Mo2Cr3Fe (space group R-3m) by hybrid DFT (HSE06) -> density of states within about 0.4 eV of the Fermi level 0.753 states/eV per atom
tetragonal AuGa<sub>6</sub>Y (space group P4/mmm) by hybrid DFT (HSE06) -> density of states within about 0.4 eV of the Fermi level 0.212 states/eV per atom
tetragonal Cu<sub>4</sub>La<sub>2</sub>MgSi<sub>3</sub> (space group P-4m2), Ca at the Mg position, 1-in-4 replacement by BEEF-vdW -> density of states within about 0.4 eV of the Fermi level 0.450 states/eV per atom
tetragonal Mo<sub>2</sub>TaVW<sub>4</sub> (space group P-4m2) by DFT-LDA -> density of states within about 0.4 eV of the Fermi level 0.468 states/eV per atom
ZrTi4 (space group C2/m), W substituting for Ti, 1 in 24 by HSE12 (remark: doubtful: this method may have relaxed the cell to another structure than the given one) -> density of states within about 0.4 eV of the Fermi level 0.746 states/eV per atom
trigonal BaS<sub>3</sub>Y<sub>2</sub> (space group P-3m1), Sc at the Y position, 1-in-8 replacement by hybrid DFT (HSE06) -> density of states within about 0.4 eV of the Fermi level 0.332 states/eV per atom
orthorhombic AlIn<sub>2</sub> (space group Fddd), neutral In vacancy (13-fold site), 36-atom host supercell by DFT (PBEsol) -> density of states within about 0.4 eV of the Fermi level 0.455 states/eV per atom
hexagonal Ni<sub>3</sub>Si<sub>2</sub>Y (space group P6/mmm) by WC -> density of states within about 0.4 eV of the Fermi level 0.654 states/eV per atom